First-principles data

a 5-atom Rh cluster on α-cristobalite SiO2(101) with 4.9 NH2 per nm², lowest form found, unreacted with the surface by r2SCAN+rVV10 (remark: this method missed its lab check; rests on an intact structure that is metastable against reacting with the surface; the surface is metastable, as it has a lower form) → energy to split into adsorbed clusters of 3 and 2 atoms 1.94 eV